When iron at a substitutional site in diamond (C) (charge +1, 1 unpaired electron) is calculated with DFT (r2SCAN), the off-center displacement of Fe is 0.00 Å.

We ran DFT (r2SCAN) on an iron-on-aluminum substitution in AlSb in F-43m (charge -1, 4 unpaired electrons) and found that its off-center displacement of Fe is 0.01 Å.